## V2Tl2Rb2O7 [P-3m1, #164]
r2SCAN+U results
shear modulus: 19 GPa
Young's modulus of elasticity: 47 GPa

## NbGaSi [Cmcm]
r2SCAN+rVV10 results
shear modulus: 116 GPa
Young's modulus of elasticity: 281 GPa

## Ga3Ta5B [P63/mcm, #193]
DFT (r2SCAN) results
shear modulus: 141 GPa
Young's modulus of elasticity: 345 GPa

## CaLi6Cl8 [Fm-3m, #225]
r2SCAN+rVV10 results
shear modulus: 20 GPa
Young's modulus of elasticity: 50 GPa

## MoIn24As7Te24 [Cm, #8]
r2SCAN+rVV10 results
shear modulus: 17 GPa
Young's modulus of elasticity: 42 GPa

## Hf8C2O [C2/m, #12]
DFT (r2SCAN) results
shear modulus: 86 GPa
Young's modulus of elasticity: 217 GPa

## Sn4Cu4Pr3 [Immm, #71]
DFT (r2SCAN) results
shear modulus: 52 GPa
Young's modulus of elasticity: 129 GPa

## AlFe5Si4 [P21, #4]
DFT (r2SCAN) results
shear modulus: 120 GPa
Young's modulus of elasticity: 297 GPa

## Y3AlN2 [P63/mmc]
DFT (r2SCAN) results
shear modulus: 74 GPa
Young's modulus of elasticity: 181 GPa

## CuGd2RbSe4 [Cmcm, #63]
DFT (r2SCAN) results
shear modulus: 27 GPa
Young's modulus of elasticity: 68 GPa

## IrNb15C8 [Cm, #8]
DFT (PBEsol) results
shear modulus: 116 GPa
Young's modulus of elasticity: 299 GPa

## ordered Hg0.75Zn0.25S [P-43m, #215]
r2SCAN+rVV10 results
shear modulus: 17 GPa
Young's modulus of elasticity: 47 GPa

## PbNiZr half-Heusler
r2SCAN+rVV10 results
shear modulus: 72 GPa
Young's modulus of elasticity: 183 GPa

## GaNi2Pu [P63/mmc, #194]
r2SCAN+rVV10 results
shear modulus: 44 GPa
Young's modulus of elasticity: 116 GPa

## Hf2CAs [P63/mmc, #194]
DFT (r2SCAN) results
shear modulus: 119 GPa
Young's modulus of elasticity: 293 GPa

## TcPt8 [I4/mmm]
DFT (r2SCAN) results
shear modulus: 80 GPa
Young's modulus of elasticity: 217 GPa

## Sc2Cu3Si [P63/mmc]
DFT (r2SCAN) results
shear modulus: 76 GPa
Young's modulus of elasticity: 189 GPa

## ZnAg2SiTe2Se2 [C2, #5]
r2SCAN+rVV10 results
shear modulus: 16 GPa
Young's modulus of elasticity: 43 GPa

## SnMnI4 [P2/c, #13]
r2SCAN+rVV10 results
shear modulus: 8 GPa
Young's modulus of elasticity: 21 GPa

## Ag6AuSn [Pmm2]
r2SCAN+rVV10 results
shear modulus: 29 GPa
Young's modulus of elasticity: 80 GPa

## Ti2ZrGe [Cmcm, #63]
DFT (r2SCAN) results
shear modulus: 72 GPa
Young's modulus of elasticity: 182 GPa

## Ba5OS4 [I4]
r2SCAN+rVV10 results
shear modulus: 26 GPa
Young's modulus of elasticity: 65 GPa

## Ba4YCuW2O12 [P4/mmm]
DFT (r2SCAN) results
shear modulus: 62 GPa
Young's modulus of elasticity: 160 GPa

## Ga11Co4Mn9 [C2/m, #12]
DFT (r2SCAN) results
shear modulus: 48 GPa
Young's modulus of elasticity: 126 GPa

## GaZnAgTe3 [Cc, #9]
r2SCAN+rVV10 results
shear modulus: 19 GPa
Young's modulus of elasticity: 51 GPa

## Al4Co5Si [P4/mmm, #123]
DFT (r2SCAN) results
shear modulus: 119 GPa
Young's modulus of elasticity: 298 GPa

## Ti15CoS32 [R3m, #160]
DFT (r2SCAN) results
shear modulus: 30 GPa
Young's modulus of elasticity: 75 GPa

## GdLi3Br6 [C2, #5]
r2SCAN+rVV10 results
shear modulus: 12 GPa
Young's modulus of elasticity: 30 GPa

## Cu8Ba15NaO24 [C2, #5]
r2SCAN+U results
shear modulus: 38 GPa
Young's modulus of elasticity: 98 GPa

## cobalt dititanate [Cmcm, #63]
r2SCAN+rVV10 results
shear modulus: 67 GPa
Young's modulus of elasticity: 181 GPa

## MnHf24Ge15 [Imm2, #44]
DFT (r2SCAN) results
shear modulus: 90 GPa
Young's modulus of elasticity: 222 GPa

## Zr7N8 [Fm-3m, #225]
DFT (r2SCAN) results
shear modulus: 163 GPa
Young's modulus of elasticity: 398 GPa